{"formula": "Cu2As", "sg": "P4/nmm", "xc": "WC", "density of states within about 0.4 eV of the Fermi level [states/eV per atom]": 0.323}
{"formula": "LaCu2Ge2", "sg": "I4/mmm", "case": "Au substitutional on Cu (Au_Cu), 1 out of 10", "xc": "DFT-PBE", "density of states within about 0.4 eV of the Fermi level [states/eV per atom]": 0.285}
{"formula": "Ag3In4Sb", "sg": "Pm", "case": "Pb substitutional on Ag (Pb_Ag) (next to 1 Ag and 6 In), 16.7% Pb doping", "xc": "DFT-PBEsol", "density of states within about 0.4 eV of the Fermi level [states/eV per atom]": 0.388}
{"formula": "PtPd2NiSi4", "sg": "P4mm", "case": "at a (001) biaxial strain of -2.4%", "xc": "DFT-PBEsol", "density of states within about 0.4 eV of the Fermi level [states/eV per atom]": 0.254}
{"formula": "MgAl", "sg": "P2/m", "case": "Li substitutional on Mg (Li_Mg) (13-fold site), 8.33% Li doping", "xc": "DFT (r2SCAN)", "density of states within about 0.4 eV of the Fermi level [states/eV per atom]": 0.374}
{"formula": "BaSc4Si3", "sg": "P4/mmm", "case": "Mn substitutional on Sc (Mn_Sc), 6.25% Mn doping", "xc": "DFT-PBE", "density of states within about 0.4 eV of the Fermi level [states/eV per atom]": 0.786, "spin polarisation near the Fermi level [%]": -1.51, "net spin moment of the cell [μB]": 2.712, "largest spin moment on one atom [μB]": 3.644}
{"formula": "niobium(IV) selenide", "sg": "P63/mmc", "case": "neutral interstitial H atom (H_i), 24-atom supercell", "xc": "DFT (LDA)", "remark": "doubtful", "density of states within about 0.4 eV of the Fermi level [states/eV per atom]": 0.581}
{"formula": "NbTi3O8", "sg": "Cmmm", "case": "neutral Ti vacancy (V_Ti) (site 2 of 2), 24-atom supercell", "xc": "BLYP", "density of states within about 0.4 eV of the Fermi level [states/eV per atom]": 0.366}